DFT results

Crystal	System	Method	Remark	Result
amorphous Si3N4 with 4.3 NH2 and 4.3 NH per nm²	reaction N-H* + IMe → N* and (IMe·H)* (IMe = 1,3-dimethylimidazol-2-ylidene), 1.16 nm² cell, gas at 10 Pa	transition-state theory on HSE06-D3(BJ)//r2SCAN+rVV10	r2SCAN+rVV10 missed its lab check on sticking probabilities; its edge-sharing tetrahedra may be unusually reactive; one patch of a glass that a learned potential made; the slab has a lower form	Arrhenius activation energy at 250 °C, relative to the adsorbed state 0.39 eV; log10[k(250 °C)/s⁻¹] for the adsorbed precursor state reacting 7.5; log10 of the back-reaction rate constant in s⁻¹ at 250 °C 12.8; log10 of the forward rate per site in s⁻¹ at 250 °C, ignoring the reverse reaction 4.0
OH-terminated amorphous SiO$_2$ (4.1 OH nm⁻²)	reaction O-H* + HfI4 → O-HfI3* + HI at a full inhibitor layer of acetic acid (bound by AcOH + OH* → C2H3O2* + H2O; 3.4 per nm²), less one molecule per cell,, 1.45 nm² slab cell, gas phase at 10 Pa	transition-state theory on r2SCAN+rVV10	not checked against measurements; an unconfirmed saddle; one patch of a glass that a learned potential made; the slab has a lower form; with estimated vibrations	Arrhenius activation energy at 250 °C, relative to the adsorbed state 0.59 eV; log₁₀ of the Arrhenius prefactor for the surface reaction starting from the adsorbed state, in s⁻¹, at 250 °C 13.1; log10[k(250 °C)/s⁻¹] for the adsorbed precursor state reacting 7.5; log10 of the back-reaction rate constant in s⁻¹ at 250 °C 9.4; log10 of the reaction probability at 250 °C 0.0
amorphous HfO2 with 6.7 OH per nm²	reaction O-H* + MoO2Cl2 → O-MoO2Cl* + HCl at a full inhibitor layer of trimethoxy(propyl)silane (bound by Si(nPr)(OMe)3 + H* → SiC5H13O2* + CH4O; 2.5 per nm²), 1.19 nm² cell, gas at 10 Pa	transition-state theory on HSE06-D3(BJ)//r2SCAN+rVV10	not checked against measurements; from a constrained structure, not a true saddle; one patch of a glass that a learned potential made; with estimated vibrations	Arrhenius activation energy at 400 °C, relative to the adsorbed state 1.03 eV; log10[k(400 °C)/s⁻¹] for the adsorbed precursor state reacting 4.0; log10 of the reaction probability at 400 °C -9.9
model native oxide of W: a-WO$_3$, 4.1 OH nm⁻²	reaction O-H* + HfCl4 → O-HfCl3* + HCl at a full inhibitor layer of bis(dimethylamino)dimethylsilane (bound by SiMe2(NMe2)2 + 2 H* → SiC4H13N* + C2H7N; 2.0 per nm²), less one molecule per cell,, 1.46 nm² slab cell, gas phase at 10 Pa	transition-state theory on HSE06-D3(BJ)//r2SCAN+rVV10	not checked against measurements; an unconfirmed saddle; one patch of a glass that a learned potential made; with estimated vibrations	Arrhenius activation energy at 250 °C, relative to the adsorbed state 0.58 eV; log10[k(250 °C)/s⁻¹] for the adsorbed precursor state reacting 7.5; log10 of the back-reaction rate constant in s⁻¹ at 250 °C 4.5; log10 of the reaction probability at 250 °C 0.0
clean (111) surface of copper	reaction acetone → C3H5O* + H* (by C-H scission), 0.88 nm² slab cell, gas phase at 10 Pa	transition-state theory on optB88-vdW//r2SCAN+rVV10	r2SCAN+rVV10 missed its lab check on sticking probabilities	Arrhenius activation energy at 250 °C, relative to the adsorbed state 0.88 eV; log10[k(250 °C)/s⁻¹] for the adsorbed precursor state reacting 2.9; log10 of the back-reaction rate constant in s⁻¹ at 250 °C 8.1; log10 of the reaction probability at 250 °C -8.9
clean (111) surface of platinum	reaction RuCp2 → C10H9Ru* + H* (by C-H scission; RuCp2 = bis(cyclopentadienyl)ruthenium), 1.07 nm² slab cell, gas phase at 10 Pa	transition-state theory on r2SCAN+rVV10	this method missed its lab check on sticking probabilities; a higher saddle may lie on the way; crowded by its periodic images; its electronic state is in doubt; the adsorbed molecule has a nearly broken bond; with estimated vibrations	Arrhenius activation energy at 250 °C, relative to the adsorbed state 0.75 eV; log₁₀ of the Arrhenius prefactor for the surface reaction starting from the adsorbed state, in s⁻¹, at 250 °C 13.7; log10[k(250 °C)/s⁻¹] for the adsorbed precursor state reacting 6.5
bare Mo(110)	reaction Mo(cht)(CO)3 → Mo(cht)(CO)3* (between the inhibitors; Mo(cht)(CO)3 = tricarbonyl(cycloheptatriene)molybdenum) at a full inhibitor layer of trimethoxy(propyl)silane (bound by Si(nPr)(OMe)3 → SiC5H13O2* + CH2O* + ½ H2; 2.0 per nm²), 1.54 nm² cell, gas at 10 Pa	transition-state theory on r2SCAN+rVV10	not checked against measurements; from a constrained structure, not a true saddle; the inhibitors move aside, over an unknown barrier; the top may be a constrained point on the way into the layer; with estimated vibrations	Arrhenius activation energy at 250 °C, relative to the adsorbed state 0.70 eV; log₁₀ of the Arrhenius prefactor for the surface reaction starting from the adsorbed state, in s⁻¹, at 250 °C 9.7; log10[k(250 °C)/s⁻¹] for the adsorbed precursor state reacting 3.0; log10 of the back-reaction rate constant in s⁻¹ at 250 °C -13.8; log10 of the reaction probability at 250 °C -8.6
OH-terminated amorphous Ta$_2$O$_5$ (4.7 OH nm⁻²)	reaction O-H* + SiMe3(NMe2) → O-SiMe3* + HNMe2 (SiMe3(NMe2) = (dimethylamino)trimethylsilane), 1.27 nm² slab cell, gas phase at 10 Pa	transition-state theory on r2SCAN+rVV10	this method missed its lab check on sticking probabilities; a lower path may exist; one patch of a glass that a learned potential made; the slab has a lower form; with estimated vibrations	Arrhenius activation energy at 250 °C, relative to the adsorbed state 0.61 eV; log₁₀ of the Arrhenius prefactor for the surface reaction starting from the adsorbed state, in s⁻¹, at 250 °C 14.7; log10[k(250 °C)/s⁻¹] for the adsorbed precursor state reacting 8.8; log10 of the back-reaction rate constant in s⁻¹ at 250 °C 4.6; log10 of the reaction probability at 250 °C -0.2
bare NiSi(010), in the setting Pnma, whose b is the shortest axis	reaction [C4H9S]* + HfCl4 → Cl* + [C4H9S]HfCl3* at a full inhibitor layer of butanethiol (bound by BuSH → C4H9S* + H*; 4.4 per nm²), 1.13 nm² cell, gas at 10 Pa	transition-state theory on rev-vdW-DF2//r2SCAN+rVV10	not checked against measurements; the slab has a lower form; with estimated vibrations	Arrhenius activation energy at 250 °C, relative to the adsorbed state 0.73 eV; log10[k(250 °C)/s⁻¹] for the adsorbed precursor state reacting 4.6; log10 of the forward rate per site in s⁻¹ at 250 °C, ignoring the reverse reaction -3.6
clean (110) surface of tungsten	reaction C5HF6O2* + H2O → Hhfac + OH* at a full inhibitor layer of hexafluoroacetylacetone (enol) (bound by Hhfac → C5HO2F6* + ½ H2; 2.0 per nm²), 1.48 nm² slab cell, gas phase at 10 Pa	transition-state theory on r2SCAN+rVV10	this method missed its lab check on layers' densities and losses	Arrhenius activation energy at 250 °C, relative to the adsorbed state 0.53 eV; log₁₀ of the Arrhenius prefactor for the surface reaction starting from the adsorbed state, in s⁻¹, at 250 °C 12.4; log10[k(250 °C)/s⁻¹] for the adsorbed precursor state reacting 7.3; log10 of the back-reaction rate constant in s⁻¹ at 250 °C 12.0; −k$_B$ d ln k$_{des}$/d(1/T) of the gaseous product at 250 °C 3.67 eV; log10(ν$_{des}$ / s⁻¹) of the gaseous product at 250 °C 20.3
clean (0001) surface of ruthenium	reaction MoCl5 → MoCl4* + Cl* at a full inhibitor layer of (dimethylamino)trimethylsilane (bound by SiMe3(NMe2) → SiC5H14N* + ½ H2; 1.9 per nm²), less one molecule per cell,, 1.57 nm² slab cell, gas phase at 10 Pa	transition-state theory on rev-vdW-DF2//r2SCAN+rVV10	not checked against measurements; its electronic state is in doubt; with estimated vibrations	Arrhenius activation energy at 400 °C, relative to the adsorbed state 0.58 eV; log10[k(400 °C)/s⁻¹] for the adsorbed precursor state reacting 8.8; log10 of the forward rate per site in s⁻¹ at 400 °C, ignoring the reverse reaction 4.1
Si(100)-(2×1), with one Cl on each dimer atom	reaction Cl* + GeH4 → H* + GeH3Cl, 1.18 nm² cell, gas at 10 Pa	transition-state theory on optB88-vdW//r2SCAN+rVV10	r2SCAN+rVV10 missed its lab check on sticking probabilities	Arrhenius activation energy at 250 °C, relative to the adsorbed state 1.52 eV; log10[k(250 °C)/s⁻¹] for the adsorbed precursor state reacting -3.7; log10 of the back-reaction rate constant in s⁻¹ at 250 °C 2.1; log10 of the reaction probability at 250 °C -16.1